[PBEsol ΔSCF on r2SCAN+rVV10 geometries] clean GaAs(110), Ga atom (bonded to 3 C, and to As of the surface) of intact adsorbed GaMe3, adsorption density 0.74 nm⁻² (remark: its lab check passed, but had no case like this; its calibration, in a metal, may not carry over; at best metastable, as a reacted form is lower): Ga 2p3/2 core ionization energy (relative to the vacuum level of the surface with no adsorbate, calibrated using one experimental peak) = 1120.91 eV
[PBEsol ΔSCF on r2SCAN+rVV10 geometries] pristine (010) facet of β-phase Ga2O3, surface Ga atom (bonded to 3 O, and to F of the adsorbate; 0.1 Å above the adsorbate-free surface's top heavy atom) beside reacted MoF6 (split into F4Mo (on Ga and O) and 2 × F (on Ga)), adsorption density 0.73 nm⁻² (remark: its lab check passed, but had no case like this; the surface is metastable, as it has a lower form; its calibration, in a metal, may not carry over; other products may be lower): Ga 2p3/2 core ionization energy (relative to the vacuum level of the surface with no adsorbate, calibrated using one experimental peak) = 1122.44 eV